We ran transition-state theory on rev-vdW-DF2//r²SCAN+rVV10 on the reaction GeH4(g) + H* → GeH3* + H2(g) (exchange with a surface group; the molecule's H atom bonds to the surface group's H atom, and the rest of the molecule stays on the surface) at a surface N adatom on 2×2-reconstructed InN(0001) surface with N adatoms and H coverage (1.30 nm² supercell) (remark: not checked against measurements) and found that its log10 of the rate of crossing the barrier in s⁻¹ (from the gas at 1 Torr, per free site, 400 °C) is -7.1, its log10 of the rate of crossing the barrier in s⁻¹ (from the gas at 1 Torr, per free site, 550 °C) is -5.2, its log10 of the rate of crossing the barrier in s⁻¹ (from the gas at 1 Torr, per free site, 700 °C) is -3.9, its log10 of the rate constant of crossing the barrier in s⁻¹ (from the adsorbed state, 400 °C) is 0.0 and its log10 of the rate constant of crossing the barrier in s⁻¹ (from the adsorbed state, 550 °C) is 2.1.
We ran transition-state theory on rev-vdW-DF2//r²SCAN+rVV10 on the etch step (*N)SiF3 + CHF3(g) → *N(CHF2) + SiF4(g) (CHF3 breaking the last Si-N back bond; once the site has reacted with 2 HF) on β-Si₃N₄(0001) with a mixed termination of 6.0 NH₂ nm⁻² and 6.0 NH nm⁻² (cell area 1.50 nm²) (remark: r2SCAN+rVV10 missed its lab check on barriers) and found that its log10 of the rate of crossing the barrier in s⁻¹ (from the gas at 1 Torr, per free site, 25 °C) is -45.6, its log10 of the rate of crossing the barrier in s⁻¹ (from the gas at 1 Torr, per free site, 250 °C) is -25.8, its log10 of the rate of crossing the barrier in s⁻¹ (from the gas at 1 Torr, per free site, 600 °C) is -15.0, its log10 of the rate constant of crossing the barrier in s⁻¹ (from the adsorbed state, 25 °C) is -40.1, its log10 of the rate constant of crossing the barrier in s⁻¹ (from the adsorbed state, 250 °C) is -18.3 and its log10 of the rate constant of crossing the barrier in s⁻¹ (from the adsorbed state, 600 °C) is -6.6.
When the ligand transfer F* + SiBr4 → Br* + SiFBr3, which hands Br to a top In atom (originally bonded to 6 F) on InF3(01-12) (1.17 nm² cell) is calculated with transition-state theory on rev-vdW-DF2//r²SCAN+rVV10 (remark: r2SCAN+rVV10 missed its lab check on barriers), the log10 of the rate of crossing the barrier in s⁻¹ (from the gas at 1 Torr, per free site, 150 °C) is 0.9, the log10 of the rate of crossing the barrier in s⁻¹ (from the gas at 1 Torr, per free site, 250 °C) is 0.8, the log10 of the rate of crossing the barrier in s⁻¹ (from the gas at 1 Torr, per free site, 350 °C) is 0.8, the log10 of the rate constant of crossing the barrier in s⁻¹ (from the adsorbed state, 150 °C) is 9.0, the log10 of the rate constant of crossing the barrier in s⁻¹ (from the adsorbed state, 250 °C) is 9.7 and the log10 of the rate constant of crossing the barrier in s⁻¹ (from the adsorbed state, 350 °C) is 10.1.
We ran transition-state theory on ωB97M-V//r²SCAN+rVV10 on the etch step F2(g) → F (near the surface, with no covalent bond to it) + F (on 1 Mo) (F2 breaking its F-F bond) on bare α-MoO3(010) (1.29 nm² cell) (remark: not checked against measurements; the slab may be too thin) and found that its log10 of the rate of crossing the barrier in s⁻¹ (from the gas at 1 Torr, per free site, 25 °C) is -21.9, its log10 of the rate of crossing the barrier in s⁻¹ (from the gas at 1 Torr, per free site, 250 °C) is -11.4 and its log10 of the rate of crossing the barrier in s⁻¹ (from the gas at 1 Torr, per free site, 600 °C) is -5.7.